tetragonal FeCoKS2 in I-4m2, no. 119, no spin by DFT (r2SCAN) → calculated density 4.31 g/cm3, cohesive energy Ec 3.82 eV/atom, total density of states (TDOS) at EF 0.68 per eV per atom
tetragonal Ru5WTa2B2 in P4/mbm, no. 127 by DFT (r2SCAN) → calculated density 13.63 g/cm3, cohesive energy Ec 7.23 eV/atom, total density of states (TDOS) at EF 0.23 per eV per atom
rhombohedral Ag3Cs2Se2Cl in R-3m, no. 166 by DFT-PBE → calculated density 4.20 g/cm3, decomposition energy (negative if stable) 32 meV/atom, cohesive energy Ec 2.79 eV/atom
Ta4Os3Cu in Im-3m by DFT-PBE → calculated density 17.61 g/cm3, decomposition energy (negative if stable) 118 meV/atom, cohesive energy Ec 7.81 eV/atom, total density of states (TDOS) at EF 1.02 per eV per atom
CsNiO2 in Ima2 by r2SCAN+rVV10 → calculated density 5.36 g/cm3, cohesive energy Ec 4.13 eV/atom
LaAuSn in P63mc, no spin by DFT (r2SCAN) → calculated density 9.53 g/cm3, cohesive energy Ec 4.49 eV/atom, total density of states (TDOS) at EF 0.11 per eV per atom
Li5Ni3O8 in R-3m by r2SCANh → calculated density 4.46 g/cm3
hexagonal TcMnBa2O6 in P-6m2, no. 187 by r2SCAN+U → calculated density 6.54 g/cm3, decomposition energy (negative if stable) 13 meV/atom
Cs2NaTaTe4 in I-4 by r2SCAN+rVV10 → calculated density 4.50 g/cm3, cohesive energy Ec 3.49 eV/atom
orthorhombic MnP in Pnma by DFT (r2SCAN) → calculated density 5.78 g/cm3, decomposition energy (negative if stable) -54 meV/atom, cohesive energy Ec 3.87 eV/atom, total density of states (TDOS) at EF 0.47 per eV per atom; vs experiment: density = 5.776 g/cm³ (X-ray)
orthorhombic RhTiAs in Pnma, no. 62 by DFT (r2SCAN) → calculated density 8.36 g/cm3, decomposition energy (negative if stable) -100 meV/atom, cohesive energy Ec 5.29 eV/atom, total density of states (TDOS) at EF 0.14 per eV per atom
rhombohedral Al3Fe3YLu2 in R-3m, no. 166 by DFT (r2SCAN) → calculated density 7.15 g/cm3, decomposition energy (negative if stable) 28 meV/atom, cohesive energy Ec 4.47 eV/atom, total density of states (TDOS) at EF 0.52 per eV per atom
hexagonal Au2PtGd6 in P-62m, no. 189 by DFT-PBE → calculated density 10.48 g/cm3, decomposition energy (negative if stable) 59 meV/atom, cohesive energy Ec 4.39 eV/atom, total density of states (TDOS) at EF 1.46 per eV per atom
orthorhombic ThLiCsSe3 in Cmcm, no. 63 by DFT (r2SCAN) → calculated density 5.25 g/cm3, decomposition energy (negative if stable) -38 meV/atom, cohesive energy Ec 4.48 eV/atom
orthorhombic PtRh3Ce2Si4 in Ibam, no. 72 by DFT (r2SCAN) → calculated density 8.77 g/cm3, decomposition energy (negative if stable) 32 meV/atom, cohesive energy Ec 5.97 eV/atom, total density of states (TDOS) at EF 0.76 per eV per atom
rhombohedral NbPS3 in R-3, no. 148 by r2SCAN+rVV10 → calculated density 3.82 g/cm3, decomposition energy (negative if stable) 193 meV/atom, cohesive energy Ec 4.52 eV/atom
BaOs2O6 in P-31m, no spin by DFT (r2SCAN) → calculated density 7.49 g/cm3, cohesive energy Ec 5.52 eV/atom, total density of states (TDOS) at EF 0.366 per eV per atom
cubic YSr2PO6 in Fm-3m, no. 225 by DFT (r2SCAN) → calculated density 5.39 g/cm3, decomposition energy (negative if stable) 249 meV/atom, cohesive energy Ec 5.89 eV/atom
tetragonal FeNa2SiS4 in I-4, no. 82 by DFT (r2SCAN) → calculated density 2.40 g/cm3, decomposition energy (negative if stable) 30 meV/atom, cohesive energy Ec 3.92 eV/atom
CrThS3 in Pnma by DFT-PBEsol → calculated density 6.66 g/cm3, total density of states (TDOS) at EF 0.16 per eV per atom
hexagonal Ca5Sb3H in P6_3/mcm, no. 193 by DFT-PBE → calculated density 3.90 g/cm3, decomposition energy (negative if stable) -53 meV/atom, cohesive energy Ec 3.19 eV/atom, total density of states (TDOS) at EF 0.01 per eV per atom
orthorhombic vanadium(II) chloride in Pmmn, no. 59 by r2SCAN+rVV10 → calculated density 3.21 g/cm3, decomposition energy (negative if stable) 65 meV/atom, cohesive energy Ec 4.22 eV/atom; vs experiment: VCl2 (P-3m1): cohesive energy = 3.98 eV per atom (heats of formation); VCl2 (hexagonal, P-3m1): density = 3.09 g/cm³
DyMgCu2 in Fm-3m by DFT-PBE → calculated density 7.09 g/cm3, decomposition energy (negative if stable) 22 meV/atom, total density of states (TDOS) at EF 0.82 per eV per atom
cubic La3As4 in I-43d, no. 220 by DFT-PBEsol → calculated density 6.69 g/cm3, total density of states (TDOS) at EF 0.65 per eV per atom
CaPt3S4 in Pm-3n by DFT (r2SCAN) → calculated density 8.58 g/cm3, decomposition energy (negative if stable) 71 meV/atom, cohesive energy Ec 4.82 eV/atom
rhombohedral EuRbAs2O7 in R3m, no. 160 by DFT (r2SCAN) → calculated density 3.85 g/cm3, decomposition energy (negative if stable) 58 meV/atom, cohesive energy Ec 4.55 eV/atom
AcCo2Ge2 in I4/mmm by DFT (r2SCAN) → calculated density 8.76 g/cm3, cohesive energy Ec 4.61 eV/atom, total density of states (TDOS) at EF 0.566 per eV per atom
Ag3Ni2F7 in C2/m by r2SCAN+U → calculated density 5.75 g/cm3
Cr3ReB4 in Imm2 by DFT-PBE → calculated density 9.08 g/cm3, decomposition energy (negative if stable) 45 meV/atom, cohesive energy Ec 6.09 eV/atom, total density of states (TDOS) at EF 0.60 per eV per atom
orthorhombic SnPbCs2 in Pmmn, no. 59 by DFT (r2SCAN) → calculated density 4.88 g/cm3, decomposition energy (negative if stable) 17 meV/atom, cohesive energy Ec 2.26 eV/atom
hexagonal PtYAs in P6_3mc, no. 186 by DFT (r2SCAN) → calculated density 9.81 g/cm3, decomposition energy (negative if stable) 14 meV/atom, cohesive energy Ec 5.59 eV/atom, total density of states (TDOS) at EF 0.23 per eV per atom
SrCo2ThO6 in P1 by DFT (r2SCAN) → calculated density 7.86 g/cm3, decomposition energy (negative if stable) 116 meV/atom, cohesive energy Ec 5.89 eV/atom